{"compound": "amorphous Si3N4 with 4.3 NH2 and 4.3 NH per nm²", "system": "surface N atom (bonded to 3 Si; 3.7 Å below the adsorbate-free surface's top heavy atom) beside intact adsorbed Mo(NMe2)4, coverage 0.86 per nm²", "method": "PBEsol ΔSCF on r2SCAN+rVV10 geometries", "remark": "its lab check passed, but had no case like this; one small patch, and a learned potential made the glass; the surface is metastable, as it has a lower form; partly dissociated, with a bond stretched by over 18%; a bond of the surface opens", "N 1s BE (vs. E_vac of the adsorbate-free surface, one-point calibration to experiment) [eV]": 401.35, "N 1s relative binding energy (substrate line set to zero) [eV]": 0.18}
{"compound": "alpha-alumina", "system": "Y_Al, spin state with total moment 1 μB for defect charge +1 and 0 μB for defect charge 0", "method": "HISS", "remark": "such values missed their lab check", "effective phonon energy ħΩ in charge state +1, along the +1/0 configuration coordinate [meV]": 49, "lattice relaxation energy in charge state 0, starting from the relaxed structure of charge state +1 [eV]": 1.91, "mean number of phonons emitted (Huang–Rhys factor) on relaxing in charge state 0 from the charge +1 geometry": 31, "effective phonon energy ħΩ in charge state 0, along the +1/0 configuration coordinate [meV]": 55, "FWHM at 0 K of the luminescence from electron capture by a centre of charge +1 [eV]": 0.80}
{"compound": "low quartz (silica)", "system": "Pt_Si, net magnetization 1 μB (q = -1), 0 μB (q = -2), metastable geometry for q = -2", "method": "HISS", "remark": "such values missed their lab check", "FWHM at 0 K of the luminescence from electron capture by a centre of charge -1 [eV]": 0.60, "photoluminescence linewidth at 0 K for recombination of a valence-band hole with the defect in charge state -2 [eV]": 0.56}
{"compound": "polar orthorhombic (Pca21) HfO2 with Ti on 6.25% of the cation sites", "system": "(001) film at -2% biaxial strain, one quasi-random Hf30Ti2O64 cell", "method": "r2SCAN+rVV10", "remark": "not checked against measurements", "a lattice parameter [Å]": 5.118, "b-axis lattice constant [Å]": 4.899, "unit-cell parameter c [Å]": 5.094}
{"compound": "few-layer WSe2 (4 layers, stacking order AbA CaC AcA CbC)", "system": "site order: bottom to top, uppercase = anion", "method": "r2SCAN+rVV10", "in-plane lattice constant held at the single-layer value [Å]": 3.303}
{"compound": "AlN:In (layered hexagonal, planarity enforced, 8.33% of cation sites, adjacent (0001) planes filled sequentially)", "system": "no applied stress or strain, modeled with an Al44In4N48 cell", "method": "DFT (LDA)", "remark": "not checked against measurements", "a lattice parameter [Å]": 3.312, "unit-cell parameter c [Å]": 4.199}
{"compound": "hydroxylated m-ZrO2(-111) surface (4.5 bridging OH/nm²)", "system": "tetrakis(dimethylamido)hafnium adsorbed on a full inhibitor layer of aniline (bound by aniline + OH* → C6H6N* + H2O; 2.3 per nm²), 1.33 nm² of surface per supercell", "method": "transition-state theory on optB88-vdW//r2SCAN+rVV10", "remark": "not checked against measurements; it binds more strongly between the inhibitors; rates may be too high at low temperature; with estimated vibrations", "Arrhenius activation energy for molecular desorption (250 °C) [eV]": 1.12, "log10 k_des (k_des in s⁻¹) for desorption of the intact molecule at 150 °C": 5.7, "log10 k_des (k_des in s⁻¹) for desorption of the intact molecule at 250 °C": 8.3, "log10 k_des (k_des in s⁻¹) for desorption of the intact molecule at 350 °C": 10.0}
{"compound": "O-vacancy defect near the interface of an amorphous HfO2 film on amorphous Al2O3", "system": "0.9 Å into the amorphous Al2O3 from interface 1, total charge +1, reaction: H in the O vacancy → the vacancy + H on a nearby anion", "method": "HISS + transition-state theory with a kT/h prefactor", "remark": "one path at one site in one model; not checked against measurements", "log10 of the ZPE-corrected forward rate constant in s⁻¹ at 125 °C": -29.0, "log10 of the ZPE-corrected forward rate constant in s⁻¹ at 400 °C": -11.7}
{"compound": "isolated Ti atom on a suspended pristine GaSe monolayer", "method": "RPBE on r2SCAN+rVV10 geometries", "remark": "not checked against measurements; the highest hop lies on one face, not in the crossing; a lower state that displaces an atom of the sheet isn't counted", "barrier to cross the sheet from its most stable binding site [eV]": 1.40}
{"compound": "Ru2Al3", "space_group": "I4/mmm", "system": "jump of one host Ru atom into a neighboring Ru vacancy, 3.02 Å jump with fractional vector 0, 0, -0.21", "method": "RPBE + a wind-force scattering model", "remark": "the same calculation in r2SCAN missed its lab check; its sign is often wrong in transition metals", "wind effective valence times resistivity, K, with the current parallel to the atomic jump (negative sign for a wind force along the electron flow) [uOhm cm]": -370}
{"compound": "rhombohedral lanthanum aluminate", "space_group": "R-3c, rhombohedral", "system": "V_O, lowest-energy structure taken separately for each charge", "method": "DFT-r2SCAN", "remark": "rough, as the host's stress is far from linear; the supercell may bias an open shell's anisotropy; not checked against measurements", "strain derivative of the defect formation energy, dE_f/dε, for biaxial tension in the (001) plane, q = +1, E_F at the VBM [meV/%]": 23, "strain derivative of the defect formation energy for uniaxial stress along [100] (tensile strain positive), charge state +1, E_F at the VBM, minimum over defect orientations [meV/%]": -21, "max ∂E_form/∂ε for [100] uniaxial stress, tension positive, maximum taken over orientations, charge state q = +1, ε_F = VBM [meV/%]": 18}
{"compound": "Yb-doped layered hexagonal GaN (25% of cation sites, layers held flat)", "system": "zero pressure, one Ga36Yb12N48 SQS", "method": "r2SCAN+rVV10", "mean net Bader charge of Ga [e]": 1.66, "mean net Bader charge of Yb [e]": 1.94, "mean net Bader charge of N [e]": -1.73}
{"compound": "reaction Rh(MeCp)* + O* → Rh(cyclo[C(CH2)CHCHCHCH])* + OH* on Rh(111)", "method": "optB88-vdW//rev-vdW-DF2", "remark": "the same calculation in rev-vdW-DF2 missed its lab check; the barrier may be too low, as DFT didn't follow the whole path", "transition-state energy relative to the separately adsorbed reactants [eV]": 1.09}
{"compound": "hydroxylated monoclinic HfO2(-111) with terminal and bridging OH densities of 2.3 and 2.3 nm⁻² respectively", "system": "band of the O-H stretch of hydrogen-bonded OH bonded to two Hf and Mo (one mode per cell) at the reacting site after the step Mo(CO)6 → Mo(CO)5* + CO, computational cell 1.3 nm² in area", "method": "DFT-PBEsol", "remark": "not checked against measurements; the product may have lower forms; rough, from few k-points", "per-cell infrared absorption intensity summed over x and y in the surface plane [km/mol]": 3300}
{"compound": "a-InGaZnO (In:Ga:Zn = 1:2:1)", "system": "O atom (neighbours Ga at 1.88 Å (which has 4 O), Ga at 1.94 Å (4 O), In at 2.16 Å (5 O), Zn at 2.29 Å (4 O); 2.33 Å from the defect) at an O vacancy (charge +2; the missing O was bonded to 2 Ga and 1 Zn; nearest metals Zn at 2.2 Å, Ga at 2.3 Å, Ga at 2.3 Å, Ga at 3.0 Å and Ga at 3.2 Å)", "method": "r2SCAN ΔSCF", "remark": "not checked against measurements; a learned potential made the glass; without the cell's charged background, about 0.2 eV higher per unit of positive charge", "O 1s XPS binding energy shift vs. the mean over O atoms in the defect-free film [eV]": 0.95}
{"compound": "amorphous GaZnO_x (Ga/Zn = 5/1)", "system": "O atom (bonded to 3 Ga at 1.82 to 1.94 Å), quenched sample no. 2, free of defects", "method": "r2SCAN with semicore states", "remark": "such values missed their lab check; a learned potential made the glass", "¹⁷O quadrupole coupling constant (C_Q) [MHz]": 4.70}
{"compound": "clean W(110) surface", "system": "reaction MoF6 → MoF6* (between the inhibitors) at a full inhibitor layer of acetylacetone (enol) (bound by Hacac → C5H7O2* + ½ H2; 2.7 per nm²), 1.48 nm² of surface per supercell", "method": "optB88-vdW//r2SCAN+rVV10", "remark": "not checked against measurements; the inhibitors move aside, over an unknown barrier; the top may be a constrained point on the way into the layer", "transition-state level, with the zero of energy at the separated reactants [eV]": -0.62}
{"compound": "Si42C10O64 model of amorphous silicon oxycarbide containing 9 at.% carbon and no hydrogen", "system": "one Kr atom, bottleneck of one cell, ring = 10 Si + 1 C + 9 O, d(bottleneck center–nearest atom) = 2.31 Å in the unperturbed host, guest–host d_min = 2.62 Å for Kr···O", "method": "transition-state theory on r2SCAN+rVV10", "remark": "not checked against measurements; the glass is a bond-switching model; may hold only below about 10^4 Pa; uncertain by an order of magnitude or more; a real film may be far more permeable", "log_10 of the 25 °C dilute-gas permeability through that cell, expressed in mol s⁻¹ m⁻¹ Pa⁻¹": -37.7}
{"compound": "aqueous [Ni(C9H6NO)(H2O)4]⁺", "system": "octahedral, triplet, ligand bound by 1 phenolic O and 1 ring N; ligand, in any protonation state: 8-hydroxyquinolinate", "method": "B3LYP-D4/C-PCM with no outer waters", "length of the O–H bond to the most positive H atom [Å]": 0.971, "ZPE correction [kJ/mol]": 599.9, "nickel coordination number (CN)": 6}
{"compound": "wurtzite-type AlN with zinc substituted on 4.17% and hafnium on 4.17% of the cation sites", "system": "zero stress, single Al44Zn2Hf2N48 SQS, homogeneous polarization switching via the nonpolar h-BN-like phase", "method": "DFT-r2SCAN", "remark": "the same calculation in r2SCAN+rVV10 missed its lab check; real films switch at far lower fields", "intrinsic coercive field from the maximum slope of the switching path, forward [MV/cm]": 28.6, "backward-switching intrinsic E_c, from the steepest gradient of the energy–polarization path [MV/cm]": 28.9}
{"compound": "polar orthorhombic (Pca21) ZrO2 with Y on 6.25% of the cation sites and Ta on 6.25% of the cation sites", "system": "stress-free, one quasi-random Zr28Y2Ta2O64 cell", "method": "DFT (LDA)", "remark": "not checked against measurements", "a lattice parameter [Å]": 5.216, "b-axis lattice constant [Å]": 5.024, "unit-cell parameter c [Å]": 5.039}
{"compound": "adlayer of hfac on Ru(0001)", "system": "1.59 nm² cell, hfac: hexafluoroacetylacetonate", "method": "rev-vdW-DF2", "remark": "a forced packing, past saturation", "work function at a coverage of 3.8 per nm² [eV]": 6.17, "layer-averaged Bader charge of the adsorbates at a surface density of 3.8 nm⁻² [e]": -0.77, "work function at a coverage of 4.4 per nm² [eV]": 6.84, "layer-averaged Bader charge of the adsorbates at a surface density of 4.4 nm⁻² [e]": -0.65}
{"compound": "gaseous BCl2(OSiMe3)", "method": "PBE0-D3(BJ)", "smallest B-Cl interatomic distance, central atom to ligand [Å]": 1.759, "upper end of the range of central B to ligand Cl distances [Å]": 1.772, "d(B-O), centre to ligand [Å]": 1.321, "IAO net atomic charge on the central boron atom [e]": 0.35, "central-atom B charge from Bader charge analysis [e]": 2.19}
{"compound": "bare Pt(111) following oxygen adsorption, 5.0 × 10¹⁴ cm⁻² O added", "system": "reaction O(g) → O(surface), periodic surface cell, 0.80 nm² in area", "method": "rev-vdW-DF2//r2SCAN+rVV10", "remark": "r2SCAN+rVV10 missed its lab check; r2SCAN+rVV10's magnetism here may be an artefact", "mean energy change of the reaction on going from zero to this coverage [eV]": -4.21}
{"compound": "gas-phase dissociation Ti(tBu)Cl3⁻ → Ti(tBu)Cl2⁻ (rearranged) + Cl", "method": "ωB97M-V//ωB97X-D3(BJ)", "remark": "not checked against measurements", "E_diss at 0 K [eV]": 4.99}
{"compound": "Cl on the Si site at the Σ11 (113)[1-10] symmetric tilt grain boundary in fluorite CoSi2", "system": "Γ = 1/0.94 atoms/nm²", "method": "RPBE", "remark": "not checked against measurements; the fracture surfaces are metastable", "effect of solute on work of separation, per solute atom, Rice-Wang (positive = cohesion-enhancing, negative = embrittling), without solute rearrangement to other surface sites [eV]": -3.18}
{"compound": "Σ35 (513)[11-2] symmetric tilt grain boundary in fcc Ir", "method": "DFT-r2SCAN", "shortest Ir–Ir interatomic distance [Å]": 2.55}
{"compound": "supported Rh_3 cluster on bare TiN(100)", "system": "no chemical reaction with the support", "method": "RPBE", "remark": "the same calculation in r2SCAN+rVV10 missed its lab check", "energy of the heaped or upright form less the flat-lying form [eV]": 0.40}
{"compound": "glassy InGaZnO4", "system": "Zn atom (bonded to 5 O; 3.85 Å from the defect) at an O vacancy (charge 0; the missing O was bonded to 3 In and 1 Ga; nearest metals Ga at 1.4 Å, In at 1.9 Å, In at 2.2 Å, In at 2.6 Å and Ga at 3.4 Å)", "method": "HSE06 on r2SCAN geometries", "remark": "such values missed their lab check; a learned potential made the glass", "⁶⁷Zn quadrupolar coupling constant C_Q [MHz]": -7.0}
{"compound": "N on O's site in amorphous In-Ga-Zn oxide (In:Ga:Zn = 5:1:6)", "system": "at an O site originally bonded to Ga at 1.82 Å, In at 2.15 Å, In at 2.16 Å", "method": "HISS", "remark": "a learned potential made the glass; not checked against measurements, and a related check on crystals missed; a single hole may be bound too weakly; one site in one model; may include the glass's own relaxation", "effective correlation energy U [eV]": 0.17}
{"compound": "the gas-phase dissociative electron attachment e⁻ + [InI3]2 → InI3⁻ + InI3", "method": "ωB97M-V//ωB97X-D3(BJ)", "remark": "not checked against measurements", "thermochemical threshold E_th(0 K) [eV]": -1.42}
{"compound": "Si–Si bond cleavage by water in the Si cluster model Si(OH)3-SiH3 in the aqueous phase", "system": "1 further explicit water, in pure water, associative path", "method": "DLPNO-CCSD(T)/CBS//B3LYP-D4 plus ωB97M-V/SMD solvation", "remark": "this method missed its lab check; in ωB97M-V/SMD it lies below a neighboring minimum, so is no barrier from that side", "ΔG_TS1 relative to the sum of the isolated reactants (Si–O bond making, T = 25 °C) [kJ/mol]": 71.0}